Computed values

1. AgPt$_3$B (P$\bar{6}$m2): r²SCAN volume 14.6 Å³/atom
2. Ni$_7$Hf (Fm$\bar{3}$m): r²SCAN electrons per atom (filled shells, Hf 5d) 3.4, band centre from the Fermi level (filled shells, Hf 5d) -3.53 eV, electrons per atom (filled shells, Ni 3d) 8.8, band centre from the Fermi level (filled shells, Ni 3d) -2.13 eV
3. Ru$_3$BaO$_{12}$ (R3c): HSE theoretical band gap 0.00 eV
4. LuIr3B2 (P6/mmm): r²SCAN mean interband ε2 from 800 to 2500 nm 31
5. Sn$_3$Pd$_4$MgBa$_2$ (P$\bar{4}$m2), 119Sn Mössbauer spectroscopy: r²SCAN mean isomer shift against CaSnO3 or SnO2 1.88 mm/s
6. Al$_2$Pd$_8$Nb (C2/m): r²SCAN shear modulus 57.8 GPa, Young's modulus 157 GPa, Poisson ratio 0.36, density 10.2 g/cm³, hydrostatic bulk modulus 181 GPa, universal anisotropy index 1.7
7. Sn$_2$RbCl$_5$ (I4/mcm): r2SCAN+rVV10 electron mass (in the ab plane) 0.38 m_e
8. ordered CuSb$_{0.5}$As$_{0.5}$ (Amm2): r²SCAN width of hyperbolic range 0.43 eV, mean interband ε2 from 800 to 2500 nm 30
9. La$_2$AsSe (I4$_1$/amd): r2SCAN+rVV10 colour CIELAB (L*) 57, colour CIELAB (a*) -8, colour CIELAB (b*) -2, colour CIELAB (C*) 8
10. CdTlI$_3$ (Pnma): r2SCAN + spin-orbit coupling valence spin splitting 0.00 meV, valence spin splitting coefficient α 0.00 eV Å, conduction spin splitting 0.00 meV, conduction spin splitting coefficient α 0.00 eV Å
11. In$_4$RuSc$_5$ (P4/mmm): r²SCAN log moment slope with log volume 1.29, hydrostatic bulk modulus 77.5 GPa
12. Ga$_4$CoCa (Pmma): r²SCAN reflectance (450 nm) 57 %, reflectance (550 nm) 60 %, reflectance (633 nm) 61 %, reflectance (650 nm) 60 %
13. Cs2AgRuCl6 (P-3m1): r2SCAN+rVV10 electron mass (in the ab plane) 2.8 m_e, electron mass (along c) 1.7 m_e
14. NiZr$_6$As$_2$ (P$\bar{6}$2m): r²SCAN mean Bader charge (Zr) 0.97 e, mean Bader charge (Ni) -2.05 e, mean Bader charge (As) -1.88 e
15. Tl2MnZr2Se6 (C2/m): r2SCAN+rVV10 formation energy -1.16 eV/atom
16. AlGa$_6$Y$_2$ (P$\bar{3}$m1): r²SCAN states at the Fermi level 0.29 per eV per atom
17. Sc$_6$CuSe$_5$ (C2/m): r²SCAN interband ε2 (0.5 eV) 31, interband ε2 (0.75 eV) 29, interband ε2 (1 eV) 25, interband ε2 (1.25 eV) 18, interband ε2 (1.5 eV) 13, interband ε2 (2 eV) 7.3
18. Cr$_3$AlNa$_4$O$_8$ (R$\bar{3}$m): r2SCAN+U mean Bader basin volume (Na) 7.4 Å³, mean Bader basin volume (Al) 3.3 Å³, mean Bader basin volume (Cr) 7.8 Å³, mean Bader basin volume (O) 12.9 Å³
19. Ir$_2$Cu$_2$Ca$_5$O$_{12}$ (P1): r²SCAN hole mass (at 13° from [111]) 1.4 m_e, hole mass (at 23° from b) 3.8 m_e, hole mass (at 7° from [10−1]) 12 m_e
20. Na$_4$P$_2$Se$_6$ (Cmce): r2SCAN+rVV10 electron mass (along a) 0.41 m_e, electron mass (along b) 0.46 m_e, electron mass (along c) 0.48 m_e
21. Ni$_4$NbB$_2$ (Cmmm): r²SCAN elastic constant (C11) 358 GPa, elastic constant (C12) 191 GPa, elastic constant (C13) 219 GPa, elastic constant (C22) 427 GPa, elastic constant (C23) 193 GPa, elastic constant (C33) 355 GPa
22. SrCa2Mg2 (P21/m): r²SCAN resistivity times mean free path along worst axis 20.9 ×10⁻¹⁶ Ω m², spin polarisation of current 4 %
23. SrSbSe$_3$ (P2$_1$2$_1$2$_1$): r2SCAN+rVV10 theoretical band gap 0.66 eV
24. C6H5ClN6 (Pc): HSE theoretical band gap 4.10 eV
25. Au9In4 (P-43m): r²SCAN mean Bader basin volume (Au) 20.1 Å³, mean Bader basin volume (In) 16.3 Å³
26. La$_2$CaS$_2$F$_4$ (I4/mmm): r²SCAN electrons per atom (filled shells, F 2p) 5.6, band centre from the valence band top (filled shells, F 2p) -4.91 eV
27. Ti2Mn2C3 (C2/m): r2SCAN + spin-orbit coupling magnetic anisotropy constant 0.43 MJ/m³, magnetic anisotropy energy 0.099 meV per magnetic atom
28. Ga$_8$Cu$_2$Ir (C2/m): r²SCAN interband ε2 (3 eV) 16, interband ε2 (5 eV) 7.2
29. IrCo$_2$V (P4/mmm): r²SCAN permittivity at 633 nm (ε1) 0.85, permittivity at 633 nm (ε2) 50
30. MgIrGe2 (Cmcm): r²SCAN quadrupole coupling size (Ge) 40.1 MHz, highest NQR line (Ge) 6.65 MHz
31. Mg2Ga5 (C2/m): r²SCAN unscreened plasma energy of free electrons 8.51 eV, least unscreened plasma energy over polarisations 8.31 eV, lowest plasmon 13.53 eV, plasmonic quality −ε1/ε2 at 633 nm 1.6, sunlight absorbed by an opaque piece 13 %, daylight through a 10 nm film 9 %
32. C$_{13}$H$_{12}$Cl$_2$N$_2$OZn (P$\bar{1}$): r2SCAN+rVV10 energy above hull 217 meV/atom, cohesive energy 4.88 eV/atom, density 1.70 g/cm³